Simulation summary

compound & case & functional & remark & result \\
\hline
the reaction Al(hfac)(CH3)* → Al(CH3)* + hfac* on Rh(211) & hfac: hexafluoroacetylacetonate & RPBE//rev-vdW-DF2 & this method puts whole depositions too far uphill & reaction energy (each species adsorbed separately) 0.79 eV \\
yuanjiangite (AuSn) & - & DFT-PBEsol & not checked against measurements & ballistic conductance per area (across the (0001) plane) 0.682 ×10¹⁵ S/m²; ballistic conductance per area (across the (10-10) plane) 0.709 ×10¹⁵ S/m²; ballistic conductance per area (across the (11-20) plane) 0.722 ×10¹⁵ S/m²; ballistic conductance per area (across the (10-11) plane) 0.681 ×10¹⁵ S/m²; ballistic conductance per area (mean over all planes) 0.685 ×10¹⁵ S/m² \\
substitutional antimony impurity at the Σ5 (310)[001] symmetric tilt grain boundary in face-centered cubic copper & GB coverage: 1 Sb/(0.20 nm²), loading: tension along the GB normal, T: 0 K, lateral lattice: fixed, bicrystal: 40 sites, min. width: 3.6 Å, GB spacing: 12 Å & RPBE & not checked against measurements; usually a few % past an instability & ideal tensile strength (the highest normal stress) 11.4 GPa \\
A-La$_{2}$O$_{3}$ & La-site W & r²SCAN with HSE06 band edges & such peaks were too low in GaN & emission peak if radiative (hole capture at charge +2) 2.16 eV \\